LuNi2Si2 (space group I4/mmm), +2% uniaxial strain along [100]; hybrid DFT (HSE06); density of states N(E) averaged over approximately EF ± 0.2 eV: 0.387 states/eV per atom; strain energy per atom: 3.302 meV/atom; applied uniaxial stress (σ > 0 for tension): 3.796 GPa